DFT results

r2SCAN+rVV10 gives monoclinic RbV3O8 in P2_1/m a density of 3.80 g/cm³, an energy above competing phases of -14 meV/atom and a cohesive energy of 5.77 eV/atom.
r2SCAN predicts that LaFeSi in P4/nmm has a density of 5.97 g/cm³, an energy above competing phases of 62 meV/atom, a cohesive energy of 4.90 eV/atom and a states at Fermi level of 0.74 per eV per atom.
r2SCAN gives monoclinic ThCN in C2/m (no spin) a density of 8.42 g/cm³ and a cohesive energy of 7.26 eV/atom.
r2SCAN predicts that orthorhombic AgBiS in Pnma has a density of 6.79 g/cm³ and a cohesive energy of 2.81 eV/atom.
PBEsol gives AlTi4N3 in P63/mmc a density of 4.89 g/cm³, an energy above competing phases of -22 meV/atom and a states at Fermi level of 0.15 per eV per atom. Measurements on it find a density of 4.6 g/cm³ (polycrystal, less than 1 vol% TiN).
PBEsol gives SrRuO3 in Pnma a density of 6.66 g/cm³ and an energy above competing phases of -23 meV/atom. As measured, it has a density of 6518 kg/m³ (orthorhombic perovskite).
r2SCAN gives rhombohedral Ni2Cu4Zn5Ga2 in R-3m a density of 8.34 g/cm³, an energy above competing phases of 34 meV/atom, a cohesive energy of 3.10 eV/atom and a states at Fermi level of 0.25 per eV per atom.
r2SCAN+rVV10 gives BaAg2GeS4 in I-42m a density of 4.96 g/cm³ and a cohesive energy of 4.05 eV/atom. Experimentally, it has a density of 4.93 g/cm³ (tetragonal, calculated from X-ray cell).
r2SCAN predicts that Yb2Al47B98 in P6/m has a density of 3.52 g/cm³, a cohesive energy of 5.37 eV/atom and a states at Fermi level of 0.115 per eV per atom.
r2SCAN gives triclinic Cs5Na13(BO3)6 in P1 a density of 3.69 g/cm³ and a cohesive energy of 4.64 eV/atom.
r2SCAN gives trigonal CeZr6Sn16TcO48 in P-31m a density of 6.49 g/cm³, an energy above competing phases of 113 meV/atom and a cohesive energy of 5.53 eV/atom.
r2SCAN gives triclinic Sr6PdTi5V12O48 in P-1 a density of 3.65 g/cm³, an energy above competing phases of 1 meV/atom and a cohesive energy of 6.03 eV/atom.
r2SCAN predicts that orthorhombic Zr30In4BCBi18 in Pmc2_1 has a density of 9.52 g/cm³, an energy above competing phases of 29 meV/atom, a cohesive energy of 4.85 eV/atom and a states at Fermi level of 0.45 per eV per atom.
LDA predicts that tetragonal Sc2Hf4Pd16Si7 in P4/mmm has a density of 10.50 g/cm³, an energy above competing phases of 40 meV/atom and a states at Fermi level of 0.40 per eV per atom.
r2SCAN predicts that trigonal U4Zr5C9 in P-3m1 has a density of 9.86 g/cm³, an energy above competing phases of 11 meV/atom, a cohesive energy of 7.28 eV/atom and a states at Fermi level of 0.49 per eV per atom.
r2SCAN predicts that orthorhombic PrTh3Al8 in Pmmn has a density of 6.17 g/cm³, an energy above competing phases of 26 meV/atom and a states at Fermi level of 0.26 per eV per atom.
r2SCAN predicts that Hf8W8C16H in P-6m2 (no spin) has a density of 14.26 g/cm³, a cohesive energy of 7.77 eV/atom and a states at Fermi level of 0.124 per eV per atom.
r2SCAN+U gives monoclinic FeSbO3 in P2_1/c a density of 4.85 g/cm³ and an energy above competing phases of 65 meV/atom.
r2SCAN+rVV10 gives La2Ce2O7 in Fd-3m a density of 6.42 g/cm³ and a cohesive energy of 7.10 eV/atom.
r2SCAN+U predicts that monoclinic Ti18Ta2O41 in C2 has a density of 4.50 g/cm³ and an energy above competing phases of 34 meV/atom.
r2SCAN gives trigonal Cu2NiGe in P-3m1 a density of 9.01 g/cm³, an energy above competing phases of 88 meV/atom, a cohesive energy of 4.12 eV/atom and a states at Fermi level of 0.44 per eV per atom.
r2SCAN gives monoclinic Cr8Mn4Si23 in C2 a density of 5.24 g/cm³ and a cohesive energy of 4.46 eV/atom.
PBEsol predicts that Hf2SnN MAX phase has a density of 12.48 g/cm³, an energy above competing phases of 26 meV/atom and a states at Fermi level of 0.37 per eV per atom.
PBEsol gives cubic HfRe in Fd-3m a density of 18.06 g/cm³, an energy above competing phases of 184 meV/atom and a states at Fermi level of 0.74 per eV per atom.
r2SCAN+U gives α-Cu(NO3)2 a density of 2.65 g/cm³ and an energy above competing phases of -83 meV/atom.
r2SCAN+rVV10 predicts that trigonal Ga2O3 in P-3 (no spin) has a density of 5.76 g/cm³ and a cohesive energy of 4.94 eV/atom. Measurements on Ga2O3 (C2/m) find a cohesive energy of 4.94 eV per atom (heats of formation). Measurements on Ga2O3 (α, R-3c) find a density of 6.46 g/cm³.
r2SCAN gives orthorhombic Ta29AsN50 in Amm2 (no spin) a density of 9.80 g/cm³ and a cohesive energy of 7.11 eV/atom.
r2SCAN predicts that rhombohedral Sc2Te3 in R-3m has a density of 5.05 g/cm³, an energy above competing phases of 56 meV/atom and a cohesive energy of 4.36 eV/atom. Measurements on Sc2Te3 (phase not stated) find a density of 5.29 g/cm³ and a cohesive energy of 4.38 eV per atom (heats of formation).
r2SCAN predicts that Co5Ni3 in Cmmm has a density of 9.18 g/cm³, an energy above competing phases of 20 meV/atom, a cohesive energy of 4.70 eV/atom and a states at Fermi level of 0.85 per eV per atom.
optB86b-vdW predicts that monoclinic SiSeS in P2_1/c has a density of 3.09 g/cm³ and an energy above competing phases of 7 meV/atom. In experiments on SiSeS (phase not stated), the density is 2.63 g/cm³ (orthorhombic, shock-synthesised).
r2SCAN gives rhombohedral Zr4C2ON in R-3m a density of 6.90 g/cm³, an energy above competing phases of 32 meV/atom, a cohesive energy of 7.44 eV/atom and a states at Fermi level of 0.32 per eV per atom.
r2SCAN+rVV10 gives monoclinic Bi12Se19 in C2/m a density of 7.42 g/cm³, an energy above competing phases of 24 meV/atom and a cohesive energy of 3.04 eV/atom.